Q: What does GGA-PBEsol give for the (100) face of Hf4CN in I41md (11.3 Å film)?
A: The near-Fermi-level density of states (DOS, window half-width ≈ 0.2 eV) is 0.673 states/eV per atom.

Task: estimate the HSEsol result for the (100) face of BaZnAlSi2 in I-4m2 (6.7 Å film).
Answer: near-Fermi-level density of states (DOS, window half-width ≈ 0.2 eV) 0.434 states/eV per atom

Task: estimate the HISS result for a (001) film of Rh3Ni4 (about 12 Å thick ({100} on the underlying cubic axes), with Ru for the outermost Rh).
Answer: near-Fermi-level density of states (DOS, window half-width ≈ 0.2 eV) 0.315 states/eV per atom, spin polarization around the Fermi energy -31.01 % and maximum spin magnetic moment on a single atom 2.143 Bohr magnetons

Q: What does r²SCAN give for the (100) face of Hf4VN4 in I4/m (3.4 Å film)?
A: The near-Fermi-level density of states (DOS, window half-width ≈ 0.2 eV) is 0.344 states/eV per atom, the spin polarization around the Fermi energy is 10.59 % and the maximum spin magnetic moment on a single atom is 1.974 Bohr magnetons.

Task: estimate the HSE result for the (001) face of MgRh4Se8 in F-43m (5.2 Å film).
Answer: near-Fermi-level density of states (DOS, window half-width ≈ 0.2 eV) 0.600 states/eV per atom

Task: estimate the HSE result for a (010) thin film of YPt2In (about 9 Å thick (on the ordered crystal's own axes), with Cd for the outermost In).
Answer: near-Fermi-level density of states (DOS, window half-width ≈ 0.2 eV) 0.429 states/eV per atom

Task: estimate the r2SCAN+D3(BJ) result for the (010) face of SrZnGa2 in Cmcm (10.6 Å film) (remark: doubtful).
Answer: near-Fermi-level density of states (DOS, window half-width ≈ 0.2 eV) 0.329 states/eV per atom

Q: What does PBEsol+SOC give for the (101) surface of CoIn2 in I4/mcm (6.3 Å film)?
A: The near-Fermi-level density of states (DOS, window half-width ≈ 0.2 eV) is 0.769 states/eV per atom and the largest orbital moment magnitude on any atom is 0.082 Bohr magnetons.

Task: estimate the GGA-PBEsol result for the (100) surface of CoPtCu2 in I-4m2 (7.4 Å film).
Answer: near-Fermi-level density of states (DOS, window half-width ≈ 0.2 eV) 1.011 states/eV per atom, spin polarization around the Fermi energy -66.16 % and maximum spin magnetic moment on a single atom 1.892 Bohr magnetons

Task: estimate the r2SCAN+D3(BJ) result for an atomically thin sheet of V2S in P4/nmm (2 layers).
Answer: near-Fermi-level density of states (DOS, window half-width ≈ 0.2 eV) 0.701 states/eV per atom

Q: What does sX-LDA give for L12 TaIr3?
A: The near-Fermi-level density of states (DOS, window half-width ≈ 0.2 eV) is 0.288 states/eV per atom and the mean Fermi velocity ⟨v_F⟩ is 8.101 10⁵ m/s.

Task: estimate the r2SCAN+SOC result for the (110) surface of MgTiAu4 in P4/mmm (7.2 Å film).
Answer: near-Fermi-level density of states (DOS, window half-width ≈ 0.2 eV) 0.726 states/eV per atom